DFT results

Experimentally, unstrained TiO2 (rutile, P42/mnm) has a highest zone-centre phonon of 24.78 THz, or 826.6 cm⁻¹ (B2g mode, Raman scattering).
Task: estimate the DFT (PBE) result for TiO2 [Pbcn] (on the lattice of SnO2) (remark: without LO-TO splitting).
Answer: highest-frequency Γ mode without LO–TO splitting 704 cm^-1